Within r²SCAN, cubic NbAlSr$_2$O$_6$ (space group Fm$\bar{3}$m) (+2.4% uniaxial strain parallel to [111]) (remark: doubtful: the result may have an error that comes from the set-up or the analysis) is found to have a harmonic mean of the directional hole effective masses of 1.204 m_0.
Within PBEsol, orthorhombic ZnRbCsH$_4$ (space group Cmcm) is found to have a harmonic mean of the directional hole effective masses of 0.881 m_0, a G$_{VRH}$ of 12.23 GPa, a Hill-averaged Young's modulus of 29.65 GPa, a VRH Poisson's ratio of 0.213 and a polycrystalline longitudinal sound velocity of 2.865 km/s.
Within r²SCAN, tetragonal GaCdZnLiSe$_4$ (space group I$\bar{4}$) is found to have a harmonic mean of the directional hole effective masses of 0.489 m_0.
wurtzite GaP (space group P63mc) (+3.38% shear strain between [1-100] and [11-20]) was studied in r²SCAN, where its harmonic mean of the directional hole effective masses equals 0.288 m_0, its total energy per atom referenced to zero strain equals 4.256 meV per atom and its shear stress σ$_s$ equals 1.999 GPa. Experiment gives unstrained GaP (zincblende, F-43m) a hole mass of 0.5 m_e (300 K).